When CH3C(C)NC(ads) → CH2C(C)NC(ads) + H(ads) on CoSi(100) with mixed Co/Si termination is calculated with harmonic transition-state theory on rev-vdW-DF2 (remark: this method missed its lab check on barriers), the log10 of the rate constant of the forward reaction in s⁻¹ at 200 °C is 6.5, the log10 of the rate constant of the forward reaction in s⁻¹ at 300 °C is 7.6, the log10 of the rate constant of the forward reaction in s⁻¹ at 400 °C is 8.3 and the log10 of the reverse rate constant in s⁻¹ at 300 °C, per site at unit coverages is 9.6. We ran binary-encounter-Bethe (BEB) theory on Hartree-Fock orbitals with an ωB97M-V threshold on gaseous SiH3Me (name: methylsilane) (remark: not checked against measurements) and found that its total electron ionization cross section at 100 eV is 6.92 Å², its total electron ionization cross section at 200 eV is 5.26 Å², its total electron ionization cross section at 500 eV is 2.97 Å² and its total electron ionization cross section at 1000 eV is 1.77 Å². When a neutral B atom on Al's site in clean (2×2)-reconstructed AlN(0001) with aluminum adatoms (surface supercell of 1.00 nm²) is calculated with r2SCAN+rVV10 (remark: this method missed its lab check), the segregation energy from the fifth atomic layer to an adatom's place (negative if favourable) is -1.73 eV, the segregation energy from the fifth atomic layer to the top atomic layer (a site that bears an adatom) (negative if favourable) is -0.56 eV, the segregation energy from the fifth atomic layer to the top atomic layer (a threefold site) (negative if favourable) is -0.84 eV and the ΔE_seg from the 5th to the 3rd atomic layer (negative favours segregation) is -0.13 eV. When Si(111):H with one H on every top-layer Si atom, after uptake of 1.7 HCl per nm² (cell area 1.15 nm²) is calculated with r2SCAN+rVV10 (remark: a rebuilt layer, which a real surface needn't reach; this method missed its lab check on level shifts), the energy of the slab's highest occupied electronic state, with the vacuum level at zero is -5.41 eV and the conduction band edge position of the slab vs. vacuum is -4.07 eV. We ran r2SCAN on r2SCAN+rVV10 geometries on reacted SiMeCl3 (split into CH3Cl2Si (on Al and O) and Cl (on Al)) on pristine (0001) facet of α-phase Al2O3 (adsorbed at a surface density of 0.73 × 10¹⁴ per cm²) (remark: other products may be lower) and found that its adsorbate-induced vacuum level shift relative to the adsorbate-free surface is 0.64 eV. When a Ga atom (neighbours O at 1.83, 1.91, 1.93, 1.99 and 2.08 Å; nearest metal Zn at 2.74 Å) in amorphous InGaZnO_x (In/Ga/Zn molar ratio 1/3/6) (defect-free, melt-quenched sample 4) is calculated with r²SCAN (remark: not checked against measurements; a learned potential made the glass), the initial-state chemical shift of the Ga 1s binding energy from its mean in the defect-free film is 0.01 eV. When gaseous SnBr3⁺ (singlet, cation of: tin tribromide) is calculated with ωB97X-D3(BJ), the tin–bromine distance (centre to ligand) is 2.359 angstrom and the Br–Sn–Br valence angle is 120 deg. When cleavage through a sheet of interstitial H in the (0001) plane of SiC in P63mc (4H polytype, 24.4 H per nm² or 2 per primitive cell of the plane, neutral cell, cut between atomic planes 1.89 Å apart, with Si outermost on one side and C on the other) is calculated with r²SCAN (remark: not checked against measurements; may depend on the slab's thickness; the guests by themselves already part the crystal), the relaxed ΔW_sep per H atom (bulk-to-surface E_seg, negative if embrittling) is -1.77 eV, the relative change in relaxed W_sep vs. the pure crystal is -98.9 % and the ideal work of separation to form two relaxed surfaces is 0.080 J m⁻². When an O atom (bonded to 2 In and 2 Ga; to 2 In and 1 Ga without the defect; 2.79 Å from the defect) at interstitial H (charge -1; as H on metal; nearest metals Ga at 1.6 Å, In at 2.2 Å, Zn at 3.5 Å, Zn at 3.8 Å and In at 4.0 Å) in underdense amorphous InGaZnO4 of density 4.75 g/cm³ is calculated with r²SCAN (remark: not checked against measurements; a learned potential made the glass; usually not the lowest form at this charge; without the cell's charged background, about 0.2 eV higher per unit of positive charge; with the core hole its sign may differ), the initial-state chemical shift of the O 1s binding energy from its mean in the defect-free film is 0.24 eV and the initial-state chemical shift of the O 1s XPS binding energy from the same atom's defect-free value is 0.22 eV. When AlH(CH3)2* → Al(CH3)2* + H* on Al-terminated θ-CuAl2(001) with 21.9 Cu/nm² preadsorbed (A = 1.46 nm²) is calculated with rev-vdW-DF2 (remark: this method missed its lab check on clean surfaces' barriers; the surface itself rearranges; the layer rearranges into a lower form than its reference; an adsorbed state may be short-lived; the layer has a lower arrangement that the search missed; the barrier may be too high, as the path starts above the reactants' lowest state; counts from the reactant's rearranged layer; the layer is metastable; the products may have a lower form, or attract; the top lies below the separated reactants or products), the ETS − E(separately adsorbed products) is -0.50 eV. When rutile-phase TiO2 containing 2 Al in place of Ti and 1 vacant O site per 16 formula units (lowest-energy configuration found, (110) film strained 50% of the way to the RuO2 lattice, space group Cm, ideal rutile axes with a ≤ b) is calculated with PBEsol on r2SCAN+rVV10 geometries (remark: not checked against measurements; the rutile cell can't hold a distortion that may lower it; for one orientation of the dopants), the average Born effective charge of O along the a axis is -2.77 e, the mean Born effective charge Z*bb of O is -2.77 e and the mean cc component of the Born effective charge tensor of O is -3.30 e. We ran PBEsol on r2SCAN+rVV10 geometries on a 180° ferroelectric domain wall lying in the (10-10) plane of wurtzite Al0.667Mg0.167Hf0.167N (IDB* boundary (zigzag), random-alloy model with 216 sites, one configuration only) (remark: not checked against measurements) and found that its areal energy density of the domain wall is 169 mJ/m² and its mean ΔEDW,mig (flat wall, single step) is 286 mJ/m². We ran r²SCAN on O interstitial migration in cubic boron monoarsenide (path: the lowest for long-range travel, charge 0) (remark: not checked against measurements) and found that its diffusion barrier is 2.43 eV, its migration volume (positive if pressure raises the barrier) is -1.9 Å^3, its rate of change of the diffusion barrier with equibiaxial tensile strain in the (001) plane, lowest value over orientations is -85 meV/%, its biaxial strain sensitivity of the activation energy for migration, (001) plane, tension positive, signed maximum over orientations is 248 meV/%, its minimum strain derivative of the migration barrier over orientations, uniaxial stress along [110] (tensile strain positive) is -42 meV/% and its upper limit over orientations of the slope of hopping barrier versus tensile strain, uniaxial loading along [110] is 205 meV/%. When the point defect H_As in CuAu-ordered GaAlAs2 in No. 115 (ordered alloy, at the chemical-potential limit that minimizes the defect formation energy, μ_H = -0.71 eV and μ_As = -0.9 eV referenced to the elements) is calculated with r2SCAN with HSE06 band edges (remark: not checked against measurements), the E_f(q = +2, EF = E_VBM) is 1.88 eV, the E_f(q = +1, EF = E_VBM) is 2.67 eV, the E_f(q = 0, EF = E_VBM) is 3.22 eV, the E_f(q = -1, EF = E_VBM) is 4.57 eV, the E_f(q = -2, EF = E_VBM) is 5.86 eV and the defect formation energy at mid-gap is 3.22 eV. When an orthorhombic (Pca2_1) Hf0.5Zr0.5O2(001) ferroelectric capacitor with Ir(111) electrodes at zero bias (abrupt monodomain MFM stack, ordered alloy of 8 cation layers, fcc Ir strained to the ferroelectric's lattice, P with respect to cubic fluorite, layers numbered from tail to head of P) is calculated with r2SCAN+rVV10 (remark: not checked against measurements; the electrode is strained by up to 6.7%), the average cation Bader charge in cation layer 7 is 2.67 e and the average cation Bader charge in cation layer 8 is 2.50 e. We ran RPBE ΔSCF on r2SCAN+rVV10 geometries on a surface Al atom (bonded to 6 Ni and 4 Al; level with the surface's top heavy atom; one of 8 alike) of bare NiAl(110) surface (remark: its lab check passed, but had no case like this) and found that its XPS chemical shift of Al 2p3/2 from the substrate component is -0.15 eV. When gaseous Sn(OH)2 (name: dihydroxotin) is calculated with B2GP-PLYP-D3(BJ)//ωB97X-D3(BJ) (remark: not checked against measurements), the vertical ionization energy is 9.95 eV, the AIE is 9.50 eV, the electron affinity at the fixed neutral geometry is 0.25 eV, the adiabatic electron affinity is 0.48 eV and the anion VDE is 0.79 eV. When an O atom (in C4H8O; bonded to C, and to Si of the surface) of reacted butanal (turned into C5H11O (with CH3 from the slab, on Si)) on (101) surface of α-cristobalite SiO2 bearing 2.4 trimethylsiloxy and 2.4 OH groups per square nanometer (adsorbed at a surface density of 0.61 × 10¹⁴ per cm²) is calculated with r2SCAN ΔSCF on r2SCAN+rVV10 geometries (remark: not checked against measurements; one of several forms of this termination; other products may be lower), the core-level O 1s binding-energy shift (relative to O bonded to C in gaseous butanal) is -1.71 eV, the initial-state part of the O 1s shift (relative to O bonded to C in gaseous butanal) is -0.49 eV and the final-state (screening) part of the O 1s shift (relative to O bonded to C in gaseous butanal) is -1.22 eV. We ran r2SCAN+rVV10 on an 8-layer MoSe2 slab with the stacking sequence AbA BcB CaC AbA BcB CaC AbA BcB (bottom-up stacking notation, uppercase anions) and found that its vertical distance between the adjacent surface atomic planes of layers 1 and 2, counted from the bottom is 3.252 angstrom, its vertical distance between the adjacent surface atomic planes of layers 2 and 3, counted from the bottom is 3.245 angstrom, its vertical distance between the adjacent surface atomic planes of layers 3 and 4, counted from the bottom is 3.244 angstrom, its vertical distance between the adjacent surface atomic planes of layers 4 and 5, counted from the bottom is 3.243 angstrom, its vertical distance between the adjacent surface atomic planes of layers 5 and 6, counted from the bottom is 3.243 angstrom and its vertical distance between the adjacent surface atomic planes of layers 6 and 7, counted from the bottom is 3.245 angstrom. We ran PBEsol ΔSCF on r2SCAN+rVV10 geometries on a surface Hf atom (bonded to 3 O and 5 F; 2.1 Å below the adsorbate-free surface's top heavy atom) beside intact adsorbed HfCl4 on F-terminated m-HfO2(-111) (18.3 F nm⁻²) (adsorbed at a surface density of 0.76 × 10¹⁴ per cm²) (remark: its lab check passed, but had no case like this; the surface is metastable, as it has a lower form; partly dissociated, with a bond stretched by over 18%; its calibration, in a metal, may not carry over; a bond of the surface opens; less sure for a transition metal in a compound) and found that its Hf 4f7/2 XPS binding energy referred to the vacuum level of the surface before adsorption and calibrated to a single measured peak is 24.35 eV. When the conversion of adsorbed AlH(CH3)2 and adsorbed TiI4 into adsorbed AlH(CH3)2I and adsorbed TiI3 on Al-terminated Al3Ti(110) is calculated with harmonic transition-state theory on r2SCAN+rVV10//rev-vdW-DF2 (remark: the same calculation in rev-vdW-DF2 missed its lab check on barriers; may include the slab's own magnetism), the log10 k_fwd (s⁻¹ per site, unit coverages) at 200 °C is 11.3, the log10 k_fwd (s⁻¹ per site, unit coverages) at 300 °C is 11.6 and the log10 k_fwd (s⁻¹ per site, unit coverages) at 400 °C is 11.8. We ran r2SCAN+rVV10 on the reaction P=O + H2O → P(OH)-OH of one molecule with one P=O bond in borophosphosilicate glass with three B and two P to 14 Si (modelled as Si28B6P4O75) (at one 1.46 Å bond picked for a low product, with the attacked P bonded to 4 O, and the double bond's O to 1 P, in the product) (remark: the glass is a bond-switching model; other bonds change too) and found that its Bader effective charge of the P being attacked is 3.80 e, its atoms-in-molecules (AIM) charge of the double bond's oxygen is -1.47 e, its q_Bader(O of the molecule) is -1.46 e and its Bader charge of the transferred hydrogen is 0.66 e. We ran r2SCAN+rVV10 on AsH3 on an otherwise clean Ru(0001) surface (undissociated, 0.99 molecules/nm²) (remark: at best metastable, as a reacted form is lower in r2SCAN+rVV10) and found that its energy cost of deforming the surface to its adsorbed geometry is 0.06 eV, its E_def(adsorbate) is 0.06 eV, its interaction energy between the distorted adsorbate and distorted surface is -1.58 eV, its adsorption energy contribution from nonlocal vdW correlation is -0.28 eV, its ΔZPE_ads is 0.06 eV and its highest normal-mode wavenumber of the adsorbate in the harmonic approximation is 2194 cm⁻¹. We ran r2SCAN+rVV10 on the reaction Hf(NEtMe)4 → Hf(NEtMe)3* + NEtMe* (Hf(NEtMe)4 = tetrakis(ethylmethylamido)hafnium) at a full inhibitor layer of bis(dimethylamino)dimethylsilane (bound by SiMe2(NMe2)2 → SiC4H12N* + C2H6N*; 1.3 per nm²) on W(110) (clean surface) (supercell area of 1.48 nm²) (remark: an unconfirmed saddle; the inhibitors move aside, over an unknown barrier) and found that its d(Hf–N) of the reacting pair at the TS is 2.74 angstrom, its d(Hf–W) of the reacting pair at the TS is 4.41 angstrom and its d(N–W) of the reacting pair at the TS is 3.05 angstrom.